DFT results

AuRb4Br3 [#65] / GGA-PBEsol / wavenumber of the lowest-lying optical phonon at the Brillouin zone centre (negative if imaginary): 26.01 1/cm / mean electronic dielectric constant ε∞: 2.859 / mean long-wavelength refractive index: 1.691
AuCo2MnN [#123] / GGA-PBEsol / elastic stiffness c13: 126.8 GPa / elastic stiffness c33: 324.1 GPa / elastic stiffness c44: 72.03 GPa / max. atomic spin moment ms: 2.831 μB / polycrystalline Poisson's ratio ν (Hill average): 0.311 / longitudinal wave speed cL in a polycrystal: 5.429 km s⁻¹
HZO [#115], at p = 10 GPa / PET-MAD-S 1.6 (machine-learned potential) / lattice thermal conductivity at 300 K, averaged over x, y and z: 7.065 W/m-K / in-plane (⊥ c) lattice thermal conductivity at 300 K: 7.562 W/m-K / κL along the c axis at 300 K: 6.070 W/m-K / mean phonon thermal conductivity κph at 300 K, excluding phonon-isotope scattering: 7.083 W/m-K
NbS2F2 [#2], at p = 1 GPa / r2SCAN+D3(BJ) / wavenumber of the lowest-lying optical phonon at the Brillouin zone centre (negative if imaginary): 123.5 1/cm
B20 nickel monosilicide [#198] / TASK / electronic DOS in a window of about ±0.2 eV centered on the Fermi energy: 0.290 states/eV per atom
WVNbTi [#216] / GGA-PBEsol / Debye temperature ΘD from the average sound velocity: 302.8 K
AlIn3NAs3 [#8] / GGA-PBEsol / ρ: 5.583 g/cc / average distance from each atom to its closest neighbor: 2.351 Å / cell parameter a: 13.50 Å / b-axis length: 3.912 Å / unit cell dimension c: 7.008 Å / lattice parameter β (conventional cell): 101.2 °
Nb2W2MoC5 [P3m1] / GGA-PBEsol / bulk modulus: 348 GPa